Simulation summary

With r²SCAN+U, we obtain for InNiLiF6 (P4_2nm) an electron eff. mass (ab plane) of 0.61 m_e and a me* along c of 0.58 m_e. With r²SCAN+rVV10, we obtain for Rb2AgAuBr6 (I4/mmm) an electron eff. mass (ab plane) of 0.21 m_e. Calculations on Re2VO9 (Cmc2_1) with r²SCAN+U+rVV10 yield a me* along a of 1.6 m_e, a me* along c of 4.0 m_e and a conduction-band effective mass along b of 16 m_e. Calculations on PaRb5Se5 (C2/m) with r²SCAN+rVV10 yield a conduction-band effective mass along b of 29 m_e. Calculations on CsRuInH6 (P312) with r²SCAN yield an electron eff. mass (ab plane) of 1.1 m_e and a me* along c of 2.3 m_e. Calculations on C28H22Cl2N4O8Re2 (P-1) with r²SCAN+rVV10 yield an electron eff. mass (28° off the (100) normal) of 26 m_e. With r²SCAN+U, we obtain for VSiO3 (C2/c) an electron effective mass along a direction 17° from [10−1] of 0.43 m_e, a conduction-band effective mass along b of 0.46 m_e and an electron effective mass along a direction 19° from [101] of 0.53 m_e. Calculations on C4H8ClCuOS (P2_1/c) with r²SCAN+rVV10 yield a me* along a of 1.8 m_e, a conduction-band effective mass along b of 2.2 m_e and an effective mass of electrons along the ab-plane normal of 14 m_e. With r²SCAN+U, we obtain for tetragonal RbCrF3 perovskite (I4/mcm) an electron eff. mass (ab plane) of 9.7 m_e and a me* along c of 1.3 m_e. With r²SCAN+rVV10, we obtain for KBr7 (Cmcm) a me* along a of 3.9 m_e, a conduction-band effective mass along b of 9.4 m_e and a me* along c of 28 m_e. Calculations on ZrLi4S4 (C2/m) with r²SCAN yield a conduction-band effective mass along b of 0.28 m_e and a me* along a of 2.5 m_e. With r²SCAN, we obtain for ReNa2F7 (C2/c) a conduction-band effective mass along b of 34 m_e.